Computed values

Crystal, Space group, Case, Method, Remark, Result
C-doped Pd(111) (one substitutional C in the topmost layer), -, optimized geometry has C off its nominal site, rev-vdW-DF2, this method missed its lab check on pure metals, "ΔE_sub for C replacing Pd, with μ(C) = E(CH4, gas) − 2 E(H2, gas) and μ(Pd) = E(solid Pd) per atom 2.16 eV; segregation energy relative to the equivalent site 4.5 Å below the surface (negative if this site is favored) -0.56 eV"
scandium trialuminide (Al3Sc), Pm-3m, "freestanding 0.24 nm (111) film, 1 monolayer, 300 K, transport along [10-1]", DFT-r2SCAN, not checked against measurements, Sharvin conductance per width G_Sh/W at a Fermi-level offset of -0.2 eV 3.67 G₀/nm; Sharvin conductance per width G_Sh/W at a Fermi-level offset of -0.1 eV 3.04 G₀/nm; Sharvin conductance per width G_Sh/W at a Fermi-level offset of +0.1 eV 1.76 G₀/nm; Sharvin conductance per width G_Sh/W at a Fermi-level offset of +0.2 eV 1.63 G₀/nm